Calculated properties

formula	space group	functional	remark	net moment [μB per atom]
cubic GeTe	Fm-3m	r2SCANh	-	0.00
SrGaSn	P3m1	LDA	-	0.00
LiLa2O3	Immm	GGA-PBEsol	-	0.00
Ta2AsTe	P-6m2	r2SCAN+rVV10	-	0.00
Rb3BSe3	P6_3/m	HSE	-	0.00
Nb4VO5	R-3m	r2SCAN+U	the magnetic order is undecided	0.08
Sc4Pt3AuHg4	P4mm	r²SCAN	-	0.00
MnGe2O6	Pnnm	HSE	-	0.00
SrHg3Ti4O12	Im-3	HSEsol	-	0.00
TiOsIrAl	F-43m	r²SCAN	-	0.00
MgSn3Sb4	Pm-3m	r²SCAN	-	0.00
IrCdBi	F-43m	r2SCAN+rVV10	-	0.00
Sc3RuC4	Immm	r²SCAN	-	0.00
W2SiTeSe5	P2	r2SCAN+rVV10	-	0.00
YThB5	Pc	r²SCAN	-	0.00
CsRbBiSb	P212121	r2SCAN+rVV10	-	0.00
SnGeTe2	R3m	HSE06+D3	-	0.00
Mg2Cd4Ge2Te3Se5	P3m1	r²SCAN	-	0.00
Mo4Al3Ge5	P3_212	r²SCAN	the magnetic order is undecided	0.03
GaAlI4	P2_12_12_1	r²SCAN	-	0.00
OF2	Aea2	rev-vdW-DF2	-	0.00
LaVO2F	Pnma	r2SCAN+U	-	0.00
Li3BO	Immm	r²SCAN	-	0.00
α-TeO2	-	HSE06+D3	-	0.00
Ag2PdPtS4	Pbam	r²SCAN	-	0.00
CsTaF6	R-3	r2SCAN+rVV10	-	0.00
RbBaYSe3	C2/m	r²SCAN	-	0.00
Li3CrO4	P2/c	r2SCAN+U	-	0.12
BaNiO2	Cmcm	r2SCAN+U	-	0.00
TiNb4MoAl2	P-4m2	r²SCAN	-	0.00
Ag6MgGe2O6	P-31m	r²SCAN	-	0.00
CsAuSiTe3	P213	r2SCAN+rVV10	-	0.00